Calculated properties

* amorphous SiO2 with a surface Si-CH3 density of 4.1 nm⁻², O atom (in C2H4O; bonded to C, and to Si of the surface) of reacted MeCHO (turned into C3H7O (with CH3 from the slab, on Si)), coverage 0.69 per nm²: HSE06 ΔSCF on r2SCAN+rVV10 geometries (remark: its lab check passed, but had no case like this; one small patch, and a learned potential made the glass; other products may be lower) O 1s BE (vs. E_vac of the adsorbate-free surface, one-point calibration to experiment) 536.77 eV, O 1s chemical shift referenced to the substrate's own O 1s line -0.50 eV